[DFT-r2SCAN] B2 IrAl (Pm-3m) (remark: doubtful): mean Fermi speed = 3.948 10⁵ m/s
[DFT-PBE] Fe2PBr (#166): mean Fermi speed = 1.297 10⁵ m/s, maximum local spin moment = 1.181 μ_B